Simulation summary

compound  symmetry  case  theory  remark  result
In<sub>6</sub>WO<sub>12</sub>  R-3  +1.5% biaxial strain in the (0001) plane  GGA-PBEsol  -  ε(0) 47.7
Ga<sub>3</sub>BN<sub>2</sub>P<sub>2</sub>  P3m1  on the lattice of Al3BN2P2  HSE  -  softest optical mode frequency at q = 0 (negative if unstable) 68.29 cm^-1
InGaN<sub>2</sub>  I-42d  -0.5% biaxial strain in the (001) plane  GGA-PBEsol  -  atomic volume 13.2 Å3/atom
MgCd3S2Se2  Fmm2  -  GGA-PBEsol  -  CBM effective mass 0.13 m₀
ScAgTe2  P-4m2  -  BEEF-vdW  doubtful: it relaxed to a cell whose proportions differ from the given one's by over 8%  energy relative to the P-3m1 phase 29.11 meV atom⁻¹
Ti<sub>2</sub>BTe  R-3m  -  GGA-PBEsol  -  formation energy per atom -0.60 eV/atom
LiFeF<sub>4</sub>  Cmmm  +1.6% uniaxial strain along [100], other dimensions held  r²SCAN  -  maximum phonon frequency at Γ (simulation cell) 530.7 cm^-1; maximum local spin moment 4.123 Bohr magnetons; strain energy per atom 1.486 meV atom⁻¹; uniaxial stress (tension positive) 2.678 GPa
HgZnO2  R3m  -  r²SCAN  without LO-TO splitting  highest-frequency Γ mode without LO–TO splitting 589 cm^-1